ruthenium (P6_3/mmc), Br at a vacancy trap site, Br at a site neighboring 12 Ru
functional: r2SCAN meta-GGA
d_min(Br-Ru): 2.52 Å
off-center displacement of Br from the vacancy at the nearest ideal Ru site: 0.26 Å